## VFePd₂ (P4/mmm, #123)
DFT-r2SCAN results
reflectance (450 nm): 63 %
reflectance (550 nm): 65 %
reflectance (633 nm): 64 %
reflectance (650 nm): 64 %

## Mg₂Pt₃Al₉ (Cmcm, #63)
DFT-r2SCAN results
reflectance (450 nm): 60 %
reflectance (550 nm): 59 %
reflectance (633 nm): 60 %
reflectance (650 nm): 60 %

## ScRe2O6 (P21/c)
DFT-r2SCAN results
reflectance (450 nm): 14 %
reflectance (550 nm): 18 %
reflectance (633 nm): 40 %
reflectance (650 nm): 41 %

## Zr₂AlSn (P2₁/m, #11)
DFT-r2SCAN results
reflectance (450 nm): 43 %
reflectance (550 nm): 48 %
reflectance (633 nm): 49 %
reflectance (650 nm): 49 %

## Pd3Ga (Cmcm)
DFT-r2SCAN results
reflectance (450 nm): 55 %
reflectance (550 nm): 60 %
reflectance (633 nm): 62 %
reflectance (650 nm): 63 %

## AgCoTe2 (R-3m)
r2SCAN+rVV10 results
reflectance (450 nm): 40 %
reflectance (550 nm): 39 %
reflectance (633 nm): 44 %
reflectance (650 nm): 44 %

## NbPt9Cu2 (P4/mmm)
DFT-r2SCAN results
reflectance (450 nm): 64 %
reflectance (550 nm): 69 %
reflectance (633 nm): 70 %
reflectance (650 nm): 70 %

## SrMg6Ni6 (Immm)
DFT-r2SCAN results
reflectance (450 nm): 51 %
reflectance (550 nm): 53 %
reflectance (633 nm): 62 %
reflectance (650 nm): 63 %